Calculated properties

orthorhombic La2Rh2Sb (space group #71) / DFT-r2SCAN / interband ε2 (3 eV): 20 / interband ε2 (5 eV): 9.3